First-principles data

| compound | space group | functional | volume [Å³ per atom] |
|---|---|---|---|
| cubic intermetallic Co4Mn3Fe | Im-3m, cubic | DFT-PBEsol | 11 |
| tetragonal calcium lanthanum nickel germanide (CaLaNi4Ge4) | P4/mmm, tetragonal | hybrid DFT (HSE06) | 17 |